PET-OMAD-S (machine-learned potential) run on Cl6 Cs2 Cu1 Ga1 [P-3m1, #164] (remark: without LO-TO splitting) finished: highest zone-center phonon = 270 cm-1
r2SCAN meta-GGA run on cubic CsGeBr3 [Pm-3m, #221] finished: hole mass (harmonic mean over directions) = 0.068 m_e
DFT (PBE) run on Al1 Sb1 [Pmmn, #59], ε_biax = +1.6% in the (100) plane, all other strains zero finished: lowest optical phonon at the zone centre (negative if imaginary) = 24.00 cm⁻¹
DFT (PBE) run on Fe1 Hf1 Sb3 [Pbcm, #57] finished: formation energy = -0.15 eV/atom
TPSS run on TiVCN [P3m1], on the lattice of TiNbCN finished: density of states within about 0.2 eV of the Fermi level = 0.701 states/eV per atom, mean Fermi velocity = 2.207 10⁵ m/s, spin polarisation near the Fermi level = 14.91 %, largest spin moment on one atom = 0.587 μB
DFT (PBE) run on Al1 Co8 Mn4 Si3 [R-3m, #166] finished: lattice constant a = 3.990 Å, lattice constant c = 39.09 Å
DFT (PBEsol) run on β-LiAl finished: density of states within about 0.2 eV of the Fermi level = 0.183 states/eV per atom, mean Fermi velocity = 5.404 10⁵ m/s, Drude plasma energy (mean over directions) = 3.041 eV, resistivity times mean free path, ρλ (mean over directions) = 30.82 10⁻¹⁶ Ω m²
PBE+D3(BJ) run on Mo1 Re1 S4 [P-6m2, #187], at a pressure of 1 GPa finished: volume = 16.6 Å³/atom